Calculated properties

HSE06 hybrid DFT run on Sr6As3I2Cl (space group C2/m, monoclinic) (remark: doubtful: it includes the strain energy of another functional's geometry) finished: mixing energy relative to Sr2AsCl and Sr2AsI in the R-3m structure = 12.52 meV/atom